First-principles data

cristobalite-like GeSe2 (I-42d, #122), Rh dopant on a Ge site, 1 in 10 by DFT-PBEsol (remark: doubtful: the moment doesn't fit the electron count, so bands are partly filled on this k-mesh) → total spin magnetic moment of the cell 0.710 μ_B, maximum local spin moment 0.268 μ_B
In2Al3P2As3 (Cm, #8), neutral P vacancy (next to 2 Al and 2 In), 30-atom cell by DFT-PBEsol (remark: doubtful) → total spin magnetic moment of the cell 0.229 μ_B, maximum local spin moment 0.014 μ_B
Y4HfZrO10 (P-1, #2), N dopant on an O site (site 4 of 5), 1 in 20 by DFT-r2SCAN → total spin magnetic moment of the cell 1 μ_B, maximum local spin moment 0.715 μ_B
YH6Cu3O6Cl3 (P-3m1, #164), F dopant on a Cl site (14-fold site), 1 in 6 by r2SCAN+D3(BJ) (remark: not the ground state) → total spin magnetic moment of the cell 6 μ_B, maximum local spin moment 0.713 μ_B
CaH2ZnSiO5 (Cc, #9), N dopant on an O site (site 5 of 5), 1 in 20 by DFT-r2SCAN → total spin magnetic moment of the cell 1 μ_B, maximum local spin moment 0.583 μ_B
FrPbF3 (R3c), In substituting for Pb, 1 in 6 by optPBE-vdW (remark: doubtful) → total spin magnetic moment of the cell 1 μ_B, maximum local spin moment 0.404 μ_B
Ba3In2O5Cl2 (I4/mmm, #139), S dopant on a Cl site, 1 in 4 by DFT-PBEsol (remark: doubtful: the moment doesn't fit the electron count, so bands are partly filled on this k-mesh) → total spin magnetic moment of the cell 0.750 μ_B, maximum local spin moment 0.367 μ_B
MnB2 (P6/mmm, #191), F dopant on a B site, 1 in 16 by HSEsol → total spin magnetic moment of the cell 1.3 μ_B, maximum local spin moment 3.422 μ_B
Mg2GaHg5Te8 (I-42m, #121), far pair by DFT-r2SCAN (remark: doubtful) → total spin magnetic moment of the cell 0.500 μ_B, maximum local spin moment 0.115 μ_B, pair association energy (negative favors association) 0.544 eV
Sr2AuSb (Fm-3m, #225), neutral Au vacancy, 32-atom cell by DFT (LDA) (remark: doubtful) → total spin magnetic moment of the cell 0.384 μ_B, maximum local spin moment 0.005 μ_B
Mg2AgF5 (Cmcm, #63), neutral O interstitial, 48-atom cell by r2SCAN+D4 → total spin magnetic moment of the cell 2 μ_B, maximum local spin moment 1.163 μ_B
FeC6N6H8O2 (C2/m, #12), Si dopant on a N site (next to 2 C), 1 in 12 by r2SCAN+rVV10 → total spin magnetic moment of the cell 9 μ_B, maximum local spin moment 3.673 μ_B
Na2TlFeO4 (P2/m, #10), Al dopant on a Tl site, 1 in 4 by DFT-PBEsol → total spin magnetic moment of the cell 0.000 μ_B, maximum local spin moment 3.776 μ_B
MgZn3Se2Te2 (P3m1, #156), Fe dopant on a Zn site (next to 1 Se and 3 Te), 1 in 12 by DFT (LDA) → total spin magnetic moment of the cell 4.079 μ_B, maximum local spin moment 3.445 μ_B
γ-Li3PS4, Br dopant on a S site (site 2 of 3), 1 in 16 by rMS-RPBEl → total spin magnetic moment of the cell 1 μ_B, maximum local spin moment 0.277 μ_B
CdGeP2 chalcopyrite, Nb dopant on a Ge site, 1 in 8 by DFT-r2SCAN → total spin magnetic moment of the cell 1 μ_B, maximum local spin moment 0.558 μ_B